MgMn2F6 in R-3, (0001) surface, 20.3 Å film | r2SCAN+rVV10 | maximum spin magnetic moment on a single atom 4.405 μB
HgP2 (0 0 1) surface in P43212, 19.6 Å thick layer | hybrid DFT (HSE06) | calculated band gap 1.9 eV
BaMgAu2Al2 in P-3m1 | DFT (PBEsol) | lowest Γ-point phonon frequency excluding acoustic modes (imaginary reported as negative) 59.14 1/cm
Zr2Ni2Sb (1 0 0) surface in P4/mbm, 10.2 Å thick layer | HSEsol | calculated band gap 0.0 eV
SrHfO3 in Cmcm | SCAN (remark: doubtful: it includes the strain energy of another functional's geometry) | formation energy from the elements -3.5 eV atom⁻¹; vs experiment: SrHfO3 (monoclinic): formation enthalpy = -1783.6 kJ/mol (298 K)
SrRuFeGe2 in I-4m2, neutral Ru vacancy defect, supercell size: 25 atoms, reference: pure elements | DFT (r2SCAN) | E_form 1.3 eV
Ga6PAs5 (0 1 0) surface in Cm, 17.9 Å thick layer | HSE06@PBE | calculated minimum direct energy gap 1.715 eV
V2MoSi2 in P4/mbm | DFT (r2SCAN) | theoretical density 6.294 g/cm^3 | average nearest-neighbour interatomic distance 2.432 Å | cell length a 6.436 Å | lattice parameter c 3.236 Å | average bond length from V to its 6 closest atoms 2.497 Å